First-principles data

α-MnTe2O5
functional: r2SCAN+U
formation enthalpy: -1.44 eV per atom

CoAl2 (space group C2/m)
functional: r²SCAN
formation enthalpy: -0.30 eV per atom

MgVSiO4 (space group Imma)
functional: r²SCAN
formation enthalpy: -2.82 eV per atom

calcium scandate (space group Pmmn)
functional: r²SCAN
formation enthalpy: -3.62 eV per atom